Simulation summary

formula; symmetry; method; transverse wave speed c_T in a polycrystalline solid [km/s]; Debye characteristic temperature from elastic data [K]
TaNb3Mn2Ru6; I4mm; MACE-MPA-0 (machine-learned potential); 2.528; 340.5
TaNbW2Ru4Co8; I4mm; SevenNet-0 (machine-learned potential); 2.228; 319.5